Simulation summary

When the gas-phase ion-pair formation e⁻ + Au(PMe3) → Au⁻ + PMe3⁺ + e⁻ is calculated with PBE0-D3(BJ)//ωB97X-D3(BJ) (remark: not checked against measurements), the thermochemical threshold at 0 K is 6.97 eV. We ran DFT (r2SCAN) on a Ga atom (bonded to 4 O; to 5 O without the defect; 3.22 Å from the defect) at an O vacancy holding one H (charge -1; as H on metal; the missing O was bonded to 1 In, 1 Ga and 1 Zn; nearest metals Ga at 1.8 Å, Zn at 2.1 Å, In at 2.6 Å, Zn at 2.7 Å and Zn at 3.3 Å) in InGaZnO<sub>4</sub> in the amorphous state (remark: such values missed their lab check; a learned potential made the glass; it may ionize in a larger cell; metals trap two of the electrons, and in HSE06 such forms are almost never as stable as charge +1; includes a lasting rearrangement of the glass) and found that its C_Q(⁷¹Ga) is 17.9 MHz and its η<sub>Q</sub> is 0.77. When Ru(EtCp)2 adsorbed on Si0.5Ge0.5(100), with OH on each dimer's Si and H on its Ge, on alternate sides of the row (associative (non-dissociative) adsorption at 0.82 nm⁻²) is calculated with RPBE-D3//r2SCAN+rVV10 (remark: not checked against measurements; one random arrangement of the alloy), the E<sub>ads</sub> (negative for stable adsorption) is -0.90 eV. When an interstitial O2 molecule in amorphous In-Ga-Zn oxide (In:Ga:Zn = 5:1:6) (Fermi level at the conduction band minimum, against O2 gas) is calculated with hybrid DFT (HSE06) (remark: a learned potential made the glass; not checked against measurements, and a related check on crystals missed; without dispersion), the site-to-site spread (1σ) in formation energy next to voids for charge state 0 is 0.25 eV, the site-to-site spread (1σ) in formation energy next to voids for charge state -1 is 0.24 eV and the site-to-site spread (1σ) in formation energy next to voids for charge state -2 is 0.26 eV. When Ga on C's site in 4H-SiC in P63mc (4H polytype, hexagonal (h) C site, charge +2, 3 unpaired electrons, no free-carrier scattering, 1e20 defects/cm³, 300 K, relaxation-time approximation) is calculated with r2SCAN + T-matrix and Boltzmann transport (remark: this method missed its lab check on dopants that give free carriers; the defect's scattering is probably a little low; leaves out scattering by the defect's spin or reorientation), the phonon frequency at 50% cumulative lattice thermal conductivity is 2.6 THz and the phonon MFP Λ at κ<sub>cum</sub>/κ<sub>L</sub> = 50% is 1300 nm. When substitutional vanadium in diamond cubic silicon in Fd-3m (charge -1, spin 1, about Td symmetry, nucleus: Si with 3 Si at 2.34 Å and 1 V at 2.45 Å, 2.45 Å from the atom with the most spin, mean of 4 alike) is calculated with DD-PBE0 on HSE06 geometries, the integrated spin magnetization in the atom's Voronoi volume is -0.020 electrons. When hydrogen interstitial close to the amorphous ZrO<sub>2</sub>/amorphous SiO<sub>2</sub> interface (1.3 Å from interface 1 in a-SiO<sub>2</sub>, bonded to 1 O for q = +1 and to 1 Si for q = -1) is calculated with hybrid DFT (HSE06) (remark: one site in one model; its depth differs with its charge; this method missed its lab check; includes rebonding), the total mass-weighted displacement, +1/-1 is 12.1 amu^½ Å. We ran r2SCAN+rVV10 on a surface Al atom (bonded to 6 Ni and 2 Al, and to Cl of the adsorbate; 0.2 Å above the adsorbate-free surface's top heavy atom; one of 2 alike) beside intact adsorbed InCl3 on clean (110) surface of NiAl (adsorption density 1.08 nm⁻²) and found that its min. Al-Ni bond distance is 2.50 angstrom, its distance from Al to its farthest bonded Ni neighbor is 2.68 angstrom, its lower end of the Al–Al bond-length range is 2.89 angstrom, its length of the longest aluminum–aluminum bond is 2.91 angstrom and its Al(surface)-Cl(adsorbate) bond distance is 2.32 angstrom.